Simulation summary

Crystal & Symmetry & System & Theory & Remark & Result \\
\hline
Mg$_3$Rh$_3$In & R$\bar{3}$m, rhombohedral & Co atom occupying a Rh lattice site (Co$_{Rh}$), 16.7% Co & SCAN+rVV10 & - & electronic density of states near the Fermi level (within about 0.4 eV) 0.455 states/eV per atom \\
Li$_2$NiO$_6$I & R3, rhombohedral & neutral vacancy on the Li sublattice (V$_{Li}$) (6-fold site), 40-atom cell & DFT (PBEsol) & - & electronic density of states near the Fermi level (within about 0.4 eV) 0.314 states/eV per atom; spin polarization around the Fermi energy 44.15 %; net μ$_{spin}$ per cell 3 μB; maximum site-projected spin moment 0.579 μB \\
Ru4Rh3Ni & P-6m2 & Fe substituting for Rh (next to 6 Rh and 6 Ru), 8.33% Fe & DFT (PBEsol) & - & electronic density of states near the Fermi level (within about 0.4 eV) 1.192 states/eV per atom; spin polarization around the Fermi energy 2.66 %; maximum site-projected spin moment 2.267 μB \\
CaNiCuSi2 & I-4m2 & neutral Cu vacancy, 25-atom cell & r2SCAN meta-GGA & - & electronic density of states near the Fermi level (within about 0.4 eV) 0.474 states/eV per atom \\
MnRhAsO & P4/nmm & neutral Mn vacancy, 32-atom cell & HSE06 hybrid DFT & - & electronic density of states near the Fermi level (within about 0.4 eV) 0.126 states/eV per atom; spin polarization around the Fermi energy 27.99 %; net μ$_{spin}$ per cell 5.583 μB; maximum site-projected spin moment 4.262 μB \\
ordered Ge$_{2.5}$Si$_{2.5}$C & P1, triclinic & - & DFT (PBEsol) & - & electronic density of states near the Fermi level (within about 0.4 eV) 0.181 states/eV per atom \\
Ti$_2$Pt$_2$Pd & P4/mbm, tetragonal & neutral interstitial H (H$_{i}$), 30-atom cell & rMS-RPBEl & - & electronic density of states near the Fermi level (within about 0.4 eV) 0.621 states/eV per atom \\
hP12-WB$_2$ & P6$_3$/mmc, hexagonal & - & DFT (PBEsol) & - & electronic density of states near the Fermi level (within about 0.4 eV) 0.263 states/eV per atom \\
PdNiAuIn & Pmmm & neutral Ni-on-In antisite, 32-atom cell & r2SCAN+rVV10 & - & electronic density of states near the Fermi level (within about 0.4 eV) 0.592 states/eV per atom; spin polarization around the Fermi energy -23.24 %; net μ$_{spin}$ per cell 1.796 μB; maximum site-projected spin moment 1.022 μB \\
LaPd$_4$P$_2$ & P4$_2$/mnm, tetragonal & As atom occupying a P lattice site (As$_{P}$), 1 in 8 & r2SCAN meta-GGA & - & electronic density of states near the Fermi level (within about 0.4 eV) 0.601 states/eV per atom \\
MgYPd$_5$AsP & P4mm, tetragonal & - & r2SCAN meta-GGA & - & electronic density of states near the Fermi level (within about 0.4 eV) 0.271 states/eV per atom; G$_{VRH}$ 44.16 GPa; Young's modulus E in the Hill approximation 119.6 GPa; mixing enthalpy with respect to P4/mmm MgYPd$_5$P$_2$ and P4/mmm MgYPd$_5$As$_2$ 3.745 meV/atom; Poisson's ratio (Voigt–Reuss–Hill average) 0.355; v$_L$ (polycrystal) 4.812 km s⁻¹ \\
AuGeAs2 & I-42d & neutral Au vacancy, 32-atom cell & r2SCAN+rVV10 & - & electronic density of states near the Fermi level (within about 0.4 eV) 0.440 states/eV per atom \\
Sr$_2$AgZn & Pm, monoclinic & - & HSE06 hybrid DFT & - & electronic density of states near the Fermi level (within about 0.4 eV) 0.615 states/eV per atom \\
La$_3$Al$_3$Ga & Imm2, orthorhombic & - & r2SCAN meta-GGA & - & electronic density of states near the Fermi level (within about 0.4 eV) 0.819 states/eV per atom; G$_{VRH}$ 29.76 GPa; Young's modulus E in the Hill approximation 74.79 GPa; mixing enthalpy with respect to Immm La$_3$Ga$_4$ and Immm La$_3$Al$_4$ -2.950 meV/atom; Poisson's ratio (Voigt–Reuss–Hill average) 0.257; v$_L$ (polycrystal) 4.326 km s⁻¹ \\
Ca$_6$NiAs$_2$ & P$\bar{6}$2m, hexagonal & neutral vacancy on the Ca sublattice (V$_{Ca}$) (11-fold site), 27-atom cell & r2SCAN+rVV10 & - & electronic density of states near the Fermi level (within about 0.4 eV) 0.316 states/eV per atom; spin polarization around the Fermi energy -2.54 %; net μ$_{spin}$ per cell 1.958 μB; maximum site-projected spin moment 0.229 μB \\
PtTe2 & P-3m1 & Ge substituting for Te, 1 in 18 & HISS & - & electronic density of states near the Fermi level (within about 0.4 eV) 0.190 states/eV per atom \\
LaRhNiGa2 & P4/nmm & neutral Rh-on-Ni antisite, 30-atom cell & MS-B86bl & - & electronic density of states near the Fermi level (within about 0.4 eV) 0.565 states/eV per atom \\
Ti$_3$In & Pm$\bar{3}$m, cubic & Au atom occupying an In lattice site (Au$_{In}$), 1 in 8 & BLYP & - & electronic density of states near the Fermi level (within about 0.4 eV) 1.460 states/eV per atom \\
WMoSi3C5 & R3m & P substituting for C (next to 1 Mo and 3 Si), 1 in 20 & HSE06 hybrid DFT & - & electronic density of states near the Fermi level (within about 0.4 eV) 0.271 states/eV per atom \\
ScHfZr$_2$N$_4$ & P2/m, monoclinic & neutral vacancy on the Sc sublattice (V$_{Sc}$), 32-atom cell & HSE06 hybrid DFT & - & electronic density of states near the Fermi level (within about 0.4 eV) 0.215 states/eV per atom \\
Ti$_5$Ge & Cmmm, orthorhombic & - & DFT (PBEsol) & - & electronic density of states near the Fermi level (within about 0.4 eV) 1.271 states/eV per atom \\
YCuZn & P31m & Al substituting for Zn, 1 in 9 & HSE06 hybrid DFT & - & electronic density of states near the Fermi level (within about 0.4 eV) 0.567 states/eV per atom \\
TiCu2 & P6/mmm & Nb substituting for Ti, 1 in 9 & HSE06 hybrid DFT & - & electronic density of states near the Fermi level (within about 0.4 eV) 0.500 states/eV per atom \\
Sc$_5$Si$_2$As & Fmmm, orthorhombic & neutral vacancy on the Sc sublattice (V$_{Sc}$) (14-fold site), 32-atom cell & r2SCAN meta-GGA & - & electronic density of states near the Fermi level (within about 0.4 eV) 0.960 states/eV per atom \\
Co$_3$Cu & P$\bar{6}$m2, hexagonal & - & HSE12s & doubtful: the cells may be in different spin or electronic states, so their differences needn't come from the stated change & electronic density of states near the Fermi level (within about 0.4 eV) 0.414 states/eV per atom; spin polarization around the Fermi energy -43.99 %; maximum site-projected spin moment 2.321 μB \\
Y$_9$Al$_3$N$_2$ & P$\bar{3}$m1, trigonal & neutral N self-interstitial (N$_{i}$), 28-atom cell & r2SCAN meta-GGA & - & electronic density of states near the Fermi level (within about 0.4 eV) 0.524 states/eV per atom \\
orthorhombic SrCuO$_2$ & - & Rb atom occupying a Sr lattice site (Rb$_{Sr}$), 12.5% Rb & r2SCAN+D3(BJ)-ATM & - & electronic density of states near the Fermi level (within about 0.4 eV) 0.163 states/eV per atom \\
Ag$_3$AuSb$_4$Te$_4$ & Cm, monoclinic & - & DFT (PBEsol) & - & electronic density of states near the Fermi level (within about 0.4 eV) 0.311 states/eV per atom; maximum phonon frequency at Γ (simulation cell) 189.3 cm-1; mixing enthalpy with respect to C2/m AgSbTe and C2/m AuSbTe 4.332 meV/atom \\
Y2Pt3CuGa4 & P-4m2 & - & r2SCAN+SOC & - & electronic density of states near the Fermi level (within about 0.4 eV) 0.490 states/eV per atom \\
NbPd$_{14}$Zn & P4/mmm, tetragonal & neutral vacancy on the Pd sublattice (V$_{Pd}$) (site 3 of 5), 32-atom cell & r2SCAN meta-GGA & - & electronic density of states near the Fermi level (within about 0.4 eV) 0.944 states/eV per atom \\
V$_4$Mo$_3$Fe & P4/mmm, tetragonal & neutral vacancy on the Mo sublattice (v$_{Mo}$) (8-fold site), 32-atom cell & r2SCAN meta-GGA & doubtful & electronic density of states near the Fermi level (within about 0.4 eV) 0.774 states/eV per atom; spin polarization around the Fermi energy 8.29 %; net μ$_{spin}$ per cell 4.205 μB; maximum site-projected spin moment 2.520 μB \\
Co$_3$Pt$_4$Ni & I4/mmm, tetragonal & neutral Ni antisite on the Co site (Ni$_{Co}$) (next to 4 Ni and 8 Pt), 32-atom cell & r2SCAN meta-GGA & - & electronic density of states near the Fermi level (within about 0.4 eV) 0.844 states/eV per atom; spin polarization around the Fermi energy -61.65 %; net μ$_{spin}$ per cell 33.41 μB; maximum site-projected spin moment 2.207 μB \\